Calculated properties

Compound & Method & Remark & Interlayer separation energy [J/m2] \\
\hline
bilayer CuInP2Se6 & r²SCAN+rVV10 & this method failed a lab check: work of separation & 0.292 \\